Simulation summary

r²SCAN+rVV10 predicts that Fe5Al8 (space group I-43m) has a heat of formation of -0.2 eV atom⁻¹.
MACE-MPA-0 (machine-learned potential) gives Cs2VCl4Br2 (space group I4/mmm, no. 139) a heat of formation of -1.6 eV atom⁻¹.
r²SCAN+rVV10 gives Ti2PtSe6 (space group P-31m, no. 162) a heat of formation of -1.0 eV atom⁻¹.
DFT (PBEsol) gives Rb8Na4Bi3As (space group Imm2) a heat of formation of -0.4 eV atom⁻¹.
DFT (PBEsol) gives ordered Ta0.5Nb0.5N (space group P3m1, no. 156) a heat of formation of -1.3 eV atom⁻¹.
PET-MAD-S 1.6 (machine-learned potential) gives Ba4LiCu2AgAs4 (space group Cm) a heat of formation of -0.9 eV atom⁻¹.
PET-OMAD-S (machine-learned potential) gives La2Pd4As3Te (space group P-4m2, no. 115) (remark: doubtful: it relaxed to a cell whose proportions differ from the given one's by over 8%) a heat of formation of -0.9 eV atom⁻¹.
DFT (PBEsol) predicts that Sc5Co2In4 (space group Pbam, no. 55) has a heat of formation of -0.5 eV atom⁻¹.
DFT-LDA gives Pd2Al (space group Pnma, no. 62) (remark: doubtful: it includes the strain energy of another functional's geometry) a heat of formation of -0.8 eV atom⁻¹.
PET-MAD-S 1.6 (machine-learned potential) gives Rh3Ga (space group I4/mmm, no. 139) a heat of formation of -0.3 eV atom⁻¹.
MACE-MPA-0 (machine-learned potential) predicts that Au6Ag5Ge (space group C2/m) has a heat of formation of 0.0 eV atom⁻¹.
PET-OMat-S (machine-learned potential) predicts that CaRuCoSi2 (space group I-4m2, no. 119) has a heat of formation of -0.7 eV atom⁻¹.
PET-OMat-S (machine-learned potential) predicts that Ta4WMn5 (space group P4/mmm, no. 123) has a heat of formation of -0.2 eV atom⁻¹.
HSE06 hybrid DFT predicts that Ti2VGe2 (space group P4/mbm) (remark: doubtful: it includes the strain energy of another functional's geometry) has a heat of formation of -0.6 eV atom⁻¹.
HSE06 hybrid DFT predicts that ordered BiSbAs0.5P1.5 (space group Cm, no. 8) (remark: doubtful: it includes the strain energy of another functional's geometry) has a heat of formation of 0.1 eV atom⁻¹.
r2SCAN meta-GGA gives GdNiPd3In (space group R3m) a heat of formation of -0.6 eV atom⁻¹.
PET-OMat-S (machine-learned potential) gives ordered Cd0.75Zn0.25Te0.5Se0.5 (space group C2, no. 5) a heat of formation of -0.5 eV atom⁻¹.
PET-OMat-S+D3(BJ) (machine-learned potential) gives ordered In0.2Ga0.8P0.2As0.8 (space group R3m, no. 160) a heat of formation of -0.3 eV atom⁻¹.
PET-OMat-S (machine-learned potential) predicts that Ba2SnBi2 (space group Immm, no. 71) has a heat of formation of -0.7 eV atom⁻¹.
PET-MAD-S 1.6 (machine-learned potential) predicts that TaMo2B2 (space group P4/mbm, no. 127) has a heat of formation of -0.5 eV atom⁻¹.
r2SCAN meta-GGA gives Zr12Mn2CuAu (space group Cmmm) a heat of formation of -0.1 eV atom⁻¹.
RPA@PBEsol predicts that Mn4AlZn3 (space group Im-3m, no. 229) (remark: doubtful: it includes the strain energy of another functional's geometry) has a heat of formation of 0.0 eV atom⁻¹.
optB88-vdW predicts that GaAl5As4Sb2 (space group P2, no. 3) (remark: doubtful: it includes the strain energy of another functional's geometry) has a heat of formation of -0.4 eV atom⁻¹.
DFT (PBEsol) gives Mg4Rh8AlSi3 (space group Pm-3m, no. 221) a heat of formation of -0.8 eV atom⁻¹.